Formula & Case & Method & Remark & Result \\
\hline
TiI4 adsorbed on Si/Ti-terminated Ti5Si3(0001) & - & r²SCAN+rVV10//rev-vdW-DF2 & the same calculation in rev-vdW-DF2 missed its lab check; run without spin, with rev-vdW-DF2's change with spin added; the program warned about an electronic state; some starts fell apart, so it may be short-lived & E$_{ads}$ (negative if bound) -3.75 eV; formation energy with Ti(s), HI(g) and H$_{2}$(g) as reference states -8.52 eV \\
atomic H adsorbed on hydroxylated rutile SnO2(110), with 4.7 terminal OH and 4.7 bridging OH per nm² & coverage 0.78 per nm² & rev-vdW-DF2//r²SCAN+rVV10 & not checked against measurements; a self-trapped state could be lower; the gap nearly closes, so it's sensitive to the cell and method; depends on the slab's thickness; a bond of the surface opens & adsorption energy E$_{ads}$ (negative = exothermic) -2.95 eV; binding energy relative to ½ H$_{2}$ (negative = more stable than ½ H$_{2}$) -0.52 eV \\
AlMe3 adsorbed on zinc-blende ZnS(110), with one H2S for each top Zn, a third of them split into SH and H & coverage 0.82 per nm², intact & r²SCAN+rVV10 in VASP & not checked against measurements; counts from the monomer, though the vapour can be largely dimers & adsorption energy E$_{ads}$ (negative = exothermic) -0.98 eV \\
RuCpEt(CO)2 adsorbed on Ru(0001), with a full layer of H in fcc hollows & non-dissociative adsorption, θ = 0.99 nm⁻² & r²SCAN+rVV10 & not checked against measurements & adsorption energy E$_{ads}$ (negative = exothermic) -0.72 eV \\
adsorbed BF$_{3}$ on Mo(110) & - & r²SCAN+rVV10//rev-vdW-DF2 & the same calculation in rev-vdW-DF2 missed its lab check & E$_{ads}$ (negative if bound) -0.89 eV; formation energy relative to HF(g), BH$_{3}$(g) and H$_{2}$(g) -5.18 eV \\
W((CH3)3CN)2(N(CH3)2)2 adsorbed on W(110) & - & rev-vdW-DF2 & this method missed its lab check & E$_{ads}$ (negative if bound) -4.58 eV; formation energy referenced to solid W and gas-phase CH$_{4}$, NH$_{3}$ and H$_{2}$ 5.52 eV \\
SiCl4 adsorbed on bare Si(111), with adatoms and rest atoms (2×2) & coverage 0.65 per nm², intact & RPBE-D3//r²SCAN+rVV10 & the same calculation in r2SCAN+rVV10 missed its lab check; at best metastable, as a reacted form is lower in r2SCAN+rVV10 & adsorption energy E$_{ads}$ (negative = exothermic) -0.44 eV \\
SiI$_{2}$ on the silicon-terminated IrSi(011) surface, Miller index referred to axes b < a < c & - & rev-vdW-DF2 & this method missed its lab check & E$_{ads}$ (negative if bound) -3.35 eV; formation energy relative to HI(g), SiH$_{4}$(g) and H$_{2}$(g) -3.43 eV \\
N$_{2}$H$_{4}$ adsorbate on Si–CH$_{3}$-functionalized α-cristobalite SiO$_{2}$(101) (Si–CH$_{3}$: 4.9 nm⁻²) & non-dissociative adsorption, θ = 0.61 nm⁻² & RPBE-D3//r²SCAN+rVV10 & not checked against measurements & adsorption energy E$_{ads}$ (negative = exothermic) -0.39 eV \\
Te(iPr)2 adsorbed on bare Cu(111) & non-dissociative adsorption, θ = 0.67 nm⁻² & r²SCAN+rVV10 & this method missed its lab check & adsorption energy E$_{ads}$ (negative = exothermic) -1.76 eV \\
SiI$_{3}$N(CH$_{3}$)$_{2}$ adsorbed on the Si-terminated (112) surface of tetragonal WSi$_{2}$ & - & r²SCAN+rVV10//rev-vdW-DF2 & the same calculation in rev-vdW-DF2 missed its lab check & E$_{ads}$ (negative if bound) -1.25 eV; formation energy with gas-phase CH$_{4}$, NH$_{3}$, SiH$_{4}$, HI and H$_{2}$ molecules as reference -1.78 eV \\
HCl adsorbed on bare Ni(111) & coverage 1.20 per nm², intact & rev-vdW-DF2 & the same calculation in r2SCAN+rVV10 missed its lab check; at best metastable, as a reacted form is lower in r2SCAN+rVV10 & adsorption energy E$_{ads}$ (negative = exothermic) -0.23 eV \\